DFT results

## CsGaSe2-mC16, keeping the CsAlSe2 lattice
HSEsol results
theoretical electronic band gap: 3.42 eV